Calculated properties

## tetragonal NiLiP in P4/nmm
WC results
remark: doubtful: it includes the strain energy of another functional's geometry
ΔEf: -0.63 eV per atom

## cubic ordered BaZr0.5Ti0.5S3 in Fm-3m
MACE-MPA-0 (machine-learned potential) results
ΔEf: -1.69 eV per atom

## monoclinic ordered AgCdI1.5Cl1.5 in Cm
GGA-PBEsol results
ΔEf: -0.69 eV per atom

## monoclinic Sn2BaRb2Te4 in C2/m
HSE results
ΔEf: -0.99 eV per atom

## tetragonal PtRu2Nb in P4/mmm
PBEsol+SOC results
remark: doubtful: it includes the strain energy of another functional's geometry
ΔEf: -0.40 eV per atom

## ZrZn5 in Cmmm
LDA results
remark: doubtful: it includes the strain energy of another functional's geometry
ΔEf: -0.17 eV per atom

## orthorhombic RuY2Si in Amm2
RPA@r2SCAN results
ΔEf: -0.63 eV per atom

## rhombohedral AlScNAs in R3m
GGA-PBEsol results
ΔEf: -0.78 eV per atom

## Zr4GaSi in I422
MS2 results
remark: doubtful: it includes the strain energy of another functional's geometry
ΔEf: -0.65 eV per atom

## NiPdAu2In8 in I4/mmm
BEEF-vdW results
ΔEf: -0.20 eV per atom

## Ba2SrMg2P4 in C2/m
PET-OMAD-S (machine-learned potential) results
ΔEf: -0.98 eV per atom

## tetragonal Cu2HfLa in P4/mmm
GGA-PBEsol results
ΔEf: -0.08 eV per atom